DFT results

Calculations on Cu$_3$AgCl$_4$ (#121) with OFR2 yield a calculated band gap of 0.45 eV.